Calculations on the gas-phase reaction WF5I → WF5 + I with a collision-limit estimate on PBE0-D3(BJ) (remark: not checked against measurements) yield an upper-bound log10 k(p→∞) at 200 °C, with k in s⁻¹ of -1.2, an upper-bound log10 k(p→∞) at 300 °C, with k in s⁻¹ of 2.0 and an upper-bound log10 k(p→∞) at 400 °C, with k in s⁻¹ of 4.3.
Calculations on a molecule of N₂ occupying an interstice of a low-density amorphous InGaZnO₄ network (mass density 5.53 g/cm³) (next to a void, where at charge 0 it settles as molecular N₂, both N atoms lacking metal bonds, Fermi level at the bottom of the conduction band, N₂ gas as the reference state) with DFT-HSE06 (remark: a learned potential made the glass; not checked against measurements; without dispersion; one site in one model) yield a charged-state formation energy (q = 0) of 0.80 eV.
Calculations on the removal of one surface atom as WF4(g) on initially bare W(110), after adsorbing 28.3 F per nm² (0.85 nm² cell) with rev-vdW-DF2//r2SCAN+rVV10 (remark: not checked against measurements; a rebuilt layer, which a real surface needn't reach; an upper bound) yield an E_removal (easiest site found, any ligands from the surface) of 3.57 eV.
Calculations on initially bare NiAl(110), after adsorbing 17.3 S per nm² (0.92 nm² cell) with r2SCAN+rVV10 (remark: a rebuilt layer, which a real surface needn't reach; r2SCAN+rVV10's magnetism here may be an artefact) yield a mean atoms-in-molecules (AIM) charge by Bader partitioning for added S with Al coordination number 2 of -1.50 e and an average S–Al bond length of added S bonded to 2 Al of 2.189 Å.
Calculations on O on P's site in zinc-blende GaP (F-43m) (charge 0, spin 1/2, about C3v symmetry, nucleus: P with 4 Ga at 2.35 to 2.36 Å, 2.36 Å from the atom with the most spin, mean of 3 alike) with PBEsol on HSE06 geometries (remark: the isotropic part lacks core polarization; in a test radical the isotropic part was over 25% off the all-electron value) yield an isotropic component of the phosphorus-31 hyperfine tensor of 56.1 MHz and a ³¹P anisotropic hyperfine coupling constant b (A∥ = a + 2b) of 11.9 MHz.
With B2GP-PLYP-D3(BJ)//ωB97X-D3(BJ), we obtain for the gas-phase dissociative electron attachment e⁻ + CH2OMe → CH3OCH + H⁻ (parent molecule: methoxymethyl radical) (remark: not checked against measurements) a 0 K thermochemical limit for the reaction of 2.95 eV.
Calculations on HCl on hydroxyl-covered rutile SnO₂ (110) with μ1-OH and bridging OH densities of 4.7 and 4.7 nm⁻², respectively (adsorbed as the whole molecule, 0.78 per square nanometre) with ωB97M-V//r2SCAN+rVV10 (remark: not checked against measurements; depends on the slab's thickness; at best metastable, as a reacted form is lower in r2SCAN+rVV10) yield an adsorbate binding energy E_b (more negative = stronger binding) of -0.40 eV.
With r2SCAN+rVV10//rev-vdW-DF2, we obtain for the reaction AlH(N(CH3)3)* → AlH* + N(CH3)3* on Rh(111) (remark: the same calculation in rev-vdW-DF2 missed its lab check; the slab's lower magnetic state isn't used) a reaction barrier measured from the adsorbed reactant of 1.40 eV.